DFT results

At the transition-state theory on rev-vdW-DF2//r2SCAN+rVV10 level, the reaction [C6H6N]* + Ru(PhEt)(Et-chd) → [C6H6N]Ru(PhEt)* + Et-chd (Ru(PhEt)(Et-chd) = (1-ethyl-1,4-cyclohexadiene)(ethylbenzene)ruthenium) at a full inhibitor layer of aniline (bound by aniline → C6H6N* + ½ H2; 4.5 per nm²) on bare TiN(100) surface (surface cell area 1.78 nm², p = 10 Pa) (remark: not checked against measurements; from a constrained structure, not a true saddle; its electronic state is in doubt; the final products' energy is unknown; with estimated vibrations) shows a common logarithm of the net per-site reaction rate in s⁻¹ at 150 °C, competition from other reactions ignored of -73.3, a common logarithm of the net per-site reaction rate in s⁻¹ at 250 °C, competition from other reactions ignored of -59.5 and a common logarithm of the net per-site reaction rate in s⁻¹ at 350 °C, competition from other reactions ignored of -50.2.
At the a collision-limit estimate on r2SCAN-D4//PBE0-D3(BJ) level, the gas-phase reaction MoF2(OH)3 → MoF(OH)3 + F (remark: not checked against measurements) shows a log10 k∞ (s⁻¹), upper bound, 200 °C of -33.8, a log10 k∞ (s⁻¹), upper bound, 300 °C of -24.9 and a log10 k∞ (s⁻¹), upper bound, 400 °C of -18.7.